Calculated properties

Crystal  Symmetry  Case  Functional  Remark  Result  lab value
Xe  Fm-3m  at 4 GPa  GW (G₀W₀@HSE06)  -  computed smallest valence-to-conduction band gap at the same k-point 9.457 eV  Xe (solid, Fm-3m) at ambient pressure: band gap = 9.33 eV
TiNi6Si  P4/mmm  -  GGA-PBEsol  -  density of states within about 0.2 eV of the Fermi energy 0.403 states/eV per atom  -
ZnNiC6N6  Fm-3m  -  vdW-DF2  -  computed energy band gap 3.47 eV  -
LaSO  Cmce  [100], [001] shear strain component = +2.4%  PET-MAD-S 1.6 (machine-learned potential)  -  strain-induced change in total energy 0.974 meV per atom; shear stress component 0.652 GPa  -
MgCu2TiS4  I-4  -  MS2  -  computed energy band gap 1.09 eV  -
ZnCl2  -  sheet, +0.75% biaxial strain in its plane  DFT-LDA  -  lowest zone-centre optic mode frequency (negative when imaginary) 131.8 cm⁻¹  -
GeO2  C2/m  uniaxial strain ε = -0.5% along [001]  GGA-PBEsol  -  strain-induced change in total energy 0.044 meV per atom; uniaxial normal stress (compression negative) -0.118 GPa  -
SnMgAg2Se2Te2  C2  -  GGA-PBEsol  -  VRH shear modulus G 12.46 GPa; Young's modulus E in the Hill approximation 34.31 GPa; Voigt-Reuss-Hill Poisson ratio ν_VRH 0.377; polycrystalline P-wave velocity 3.413 km/s; transverse elastic wave velocity in the polycrystal 1.517 km/s; θ_D from elastic constants 164.8 K  -
TiVS4  P-3m1  -  rVV10  without LO-TO splitting  ω_max(Γ) 384 cm⁻¹  -
GaNbF8  Amm2  on the lattice of InNbF8  HSE06+D3  -  computed energy band gap 5.68 eV  -
GaIn2Zn2Ge  P1  -  r²SCAN  -  density of states within about 0.4 eV of the Fermi energy 0.328 states/eV per atom  -
CS2  P42/mnm  at 4.5 GPa  HSE06+D3  -  cell volume per atom 20.4 Å³/atom  -